{"compound": "tetragonal ZrCo2Zn", "space_group": "I4/mmm, no. 139", "system": "lattice fixed to that of VCo2Zn", "method": "TM", "net spin moment [Bohr magnetons per atom]": 0.00}
{"compound": "rhombohedral In5B2Sb3As4", "space_group": "R3m, no. 160", "method": "r2SCAN", "volume [Å^3/atom]": 26.7}
{"compound": "cubic WMnRuAl", "space_group": "F-43m, no. 216", "method": "PBEsol", "bulk modulus K [GPa]": 272}
{"compound": "AlZnSn", "space_group": "P63mc", "method": "HSE06", "calculated band gap E_g [eV]": 0.00}
{"compound": "cubic ScCu4In", "space_group": "F-43m, no. 216", "method": "HSE06", "N(E) within ~0.2 eV of E_F [states/eV per atom]": 0.091}
{"compound": "tetragonal ordered TiPdAuIn0.5Al0.5", "space_group": "P-4m2, no. 115", "method": "LDA", "N(E) within ~0.2 eV of E_F [states/eV per atom]": 0.584}
{"compound": "CaTaN2", "space_group": "R-3m", "method": "PET-MAD-S 1.6 (machine-learned potential)", "remark": "without LO-TO splitting", "highest phonon wavenumber at q = 0 (without LO–TO splitting) [1/cm]": 653}
{"compound": "tetragonal MgAlIn2", "space_group": "I-4m2, no. 119", "system": "(001) plane strained biaxially by -1.5%", "method": "PBEsol", "lowest optical phonon frequency at Γ (imaginary shown as negative) [1/cm]": 81.60}
{"compound": "monoclinic Cs2CaZn2Se3S", "space_group": "Cm, no. 8", "system": "lattice fixed to that of Cs2SrZn2Se3S", "method": "DD-r2SCANH", "calculated band gap E_g [eV]": 3.69}
{"compound": "monoclinic LuBrI2", "space_group": "P2_1/m, no. 11", "system": "(010) plane strained biaxially by -1.5%", "method": "r2SCAN", "calculated band gap E_g [eV]": 2.88}
{"compound": "orthorhombic ordered BaLaCuS2Te0.5Se0.5", "space_group": "Amm2, no. 38", "method": "PBEsol", "CBM effective mass [m0]": 0.77}
{"compound": "tetragonal BaMg4Sn2Si", "space_group": "P4/mmm, no. 123", "method": "PBEsol", "remark": "without LO-TO splitting", "highest phonon wavenumber at q = 0 (without LO–TO splitting) [1/cm]": 273}
{"compound": "monoclinic KNaN2Cl", "space_group": "C2/m, no. 12", "method": "PBEsol", "longitudinal sound velocity v_l (polycrystalline) [km s⁻¹]": 4.267, "aggregate shear-wave velocity V_S [km s⁻¹]": 2.369, "θ_D from the mean sound velocity [K]": 290.6}
{"compound": "cubic Mg2NiPd", "space_group": "Fm-3m, no. 225", "method": "PET-OMat-S (machine-learned potential)", "lowest optical phonon frequency at Γ (imaginary shown as negative) [1/cm]": 126.2}
{"compound": "triclinic CdAl2SeTe3", "space_group": "P1, no. 1", "method": "PBEsol", "calculated minimum direct band gap [eV]": 1.671}
{"compound": "hexagonal YScPt4Al2", "space_group": "P-6m2, no. 187", "method": "LDA", "remark": "doubtful: it includes the strain energy of another functional's geometry", "formation enthalpy [eV per atom]": -1.17}
{"compound": "orthorhombic CaNiSe2", "space_group": "Cmcm, no. 63", "method": "MS1", "N(E) within ~0.2 eV of E_F [states/eV per atom]": 0.430}
{"compound": "orthorhombic InTeS", "space_group": "Cmcm, no. 63", "system": "under an applied pressure of 4.5 GPa", "method": "r2SCAN", "lowest optical phonon frequency at Γ (imaginary shown as negative) [1/cm]": -27.68}
{"compound": "Ba2AlInO5", "space_group": "Fmm2", "method": "r2SCAN", "formation enthalpy [eV per atom]": -2.66}
{"compound": "tetragonal OsGa2", "space_group": "I4/mmm, no. 139", "method": "TM", "volume [Å^3/atom]": 13.9}
{"compound": "ScPdNiIn", "space_group": "F-43m", "method": "optPBE-vdW", "remark": "without LO-TO splitting", "highest phonon wavenumber at q = 0 (without LO–TO splitting) [1/cm]": 212}
{"compound": "Ba2ScNaO4", "space_group": "P4/mmm", "method": "PBEsol", "calculated band gap E_g [eV]": 0.84}
{"compound": "orthorhombic NiSn", "space_group": "Cmcm, no. 63", "method": "optB88-vdW", "remark": "doubtful: it includes the strain energy of another functional's geometry", "formation enthalpy [eV per atom]": -0.15, "measured": "NiSn (phase not stated): formation enthalpy = -62.7 kJ/mol, or -0.325 eV/atom (298 K)"}
{"compound": "rhombohedral Zr2CO", "space_group": "R-3m, no. 166", "system": "under uniaxial strain of -0.5% in the [0001] direction", "method": "r2SCAN", "volume [Å^3/atom]": 12.6}
{"compound": "Bi2OSe2", "space_group": "Cmc21", "method": "PBEsol", "formation enthalpy [eV per atom]": -0.64}
{"compound": "orthorhombic IrOI2", "space_group": "Immm, no. 71", "method": "optB88-vdW", "volume [Å^3/atom]": 25.6}
{"compound": "tetragonal TaNb6Pd", "space_group": "I4/mmm, no. 139", "method": "PBEsol", "remark": "without LO-TO splitting", "highest phonon wavenumber at q = 0 (without LO–TO splitting) [1/cm]": 237}
{"compound": "cubic Ag3Ge", "space_group": "Pm-3m, no. 221", "method": "HSE06", "formation enthalpy [eV per atom]": 0.12}
{"compound": "orthorhombic WPt", "space_group": "Pmma, no. 51", "method": "MS-PBEl", "volume [Å^3/atom]": 15.0}
{"compound": "cubic NiGaP", "space_group": "F-43m, no. 216", "method": "LDA", "volume [Å^3/atom]": 13.5}
{"compound": "cubic TaMnFeSn", "space_group": "F-43m, no. 216", "method": "LDA", "G_VRH [GPa]": 125.3, "Young's modulus (Voigt–Reuss–Hill average) [GPa]": 321.3, "C11 [GPa]": 410.7, "C12 [GPa]": 163.8, "C44 [GPa]": 126.5, "isotropic Poisson ratio (VRH)": 0.282}
{"compound": "monoclinic AlGa3N3As", "space_group": "Cm, no. 8", "method": "r2SCAN", "volume [Å^3/atom]": 13.7}